Computed values

According to vdW-DF3-opt1, TeS (P1, No. 1) (at 2 GPa) has a calculated smallest direct gap of 0.470 eV.
According to r2SCAN, Hf2Ti2PdCu intermetallic (Cmmm, No. 65) (-1.2% biaxial strain in the (001) plane) has a longest distance from Cu to its first shell of neighbours of 3.058 Å and a strain normal to the (001) plane of 1.392 %.
According to r2SCAN, Mg2MoInO6 (magnesium molybdenum indium oxide) (R3, No. 146) (-1% biaxial strain in the (0001) plane) has a strain normal to the (0001) plane of 0.824 %.
At the HSE06 level, MnN2Se2 (P-3m1, No. 164) (-3% biaxial strain in the (0001) plane) shows a density of states within about 0.2 eV of the Fermi level of 0.124 states/eV per atom, a spin polarisation near the Fermi level of 88.15 % and a largest spin moment on one atom of 3.598 μB.
At the GW (G0W0 from r2SCAN) level, BaBiSe2F (P4/nmm) (+0.5% uniaxial strain along [110]) shows a calculated smallest direct gap of 1.132 eV.
At the MACE-MPA-0 (machine-learned potential) level, ScTlSe2O8 (P-3m1) shows a volume of 18.8 Å³ per atom.
According to HSE06, Li3Nb2S11 (lithium niobium sulfide) (C2/c, No. 15) has a calculated band gap of 1.96 eV.
At the HSE06+D3(BJ) level, CdSbI (P21/m, No. 11) shows a calculated band gap of 0.60 eV.